DFT results

## HfPtNiCu (space group Pmmm)
WC results
average DOS within approximately ±0.2 eV of the Fermi level: 0.787 states/eV per atom
average Fermi velocity: 2.954 10⁵ m/s

## Al1 As2 Na3 (space group Ibam)
DFT-r2SCAN results
direction-averaged optical dielectric constant: 6.419
static refractive index n(0) averaged over directions: 2.534

## Al5 As3 In1 P3 (space group P3m1), (0001) plane strained biaxially by -3%, remaining dimensions unchanged
PET-OMAD-S (machine-learned potential) results
lowest Γ-point phonon frequency excluding acoustic modes (imaginary reported as negative): 30.92 cm⁻¹

## Al1 As1
DFT-PBEsol results
lattice thermal conductivity at room temperature, averaged over x, y and z: 73.56 W/(m K)
orientation-averaged phonon thermal conductivity at room temperature for isotopically pure material: 73.56 W/(m K)
expt.: thermal conductivity = 0.8 W/(cm K), or 80 W/(m K) (zincblende)

## TaCo2 (space group Cmmm)
DFT-r2SCAN results
average DOS within approximately ±0.2 eV of the Fermi level: 0.507 states/eV per atom

## Ag1 Ga1 Se4 Si1 (space group I-4)
DFT-r2SCAN results
heat of formation: -0.53 eV atom⁻¹

## H6 Ir1 La1 (space group R-3m), +2.4% biaxial strain parallel to (11-20)
r²SCAN+D3(BJ) results
cell volume per atom: 9.5 Å³/atom

## matlockite-type BaFBr (space group P4/nmm)
DFT-r2SCAN results
remark: without LO-TO splitting
highest-frequency Γ mode without LO–TO splitting: 265 cm⁻¹

## alpha-NaFeO2-type SrHfN2 (space group R-3m)
PET-OMAD-S (machine-learned potential) results
elastic stiffness c44: 113.1 GPa
Poisson's ratio (Voigt–Reuss–Hill average): 0.205
longitudinal acoustic velocity (polycrystalline average): 6.072 km/s
speed of sound (shear waves, polycrystal): 3.699 km/s
Debye temperature (elastic): 505.6 K

## Al1 As1 Ga2 Sb2 (space group Imm2)
LAK results
CBM effective mass: 0.23 m_0

## Ag1 Au1 Zr2 (space group P4mm)
TM results
heat of formation: -0.33 eV atom⁻¹

## Ba4Hf3PbO12 (space group P4/mmm)
DFT-PBEsol results
CBM effective mass: 0.48 m_0